Crystal; Method; Phosphorus-fluorine distance in the activated complex (bond being broken) [Å]; Magnitude of the imaginary frequency at the transition state in the rigid-slab approximation [1/cm]; Q_ads^TS (Bader, net) [e]; ZPVE correction to the forward barrier height [eV]
loss of one F atom from adsorbed PF3 to the Co/Si-terminated CoSi2(110) surface, leaving PF2* and F*; rev-vdW-DF2; 2.02; 206; -0.49; -0.04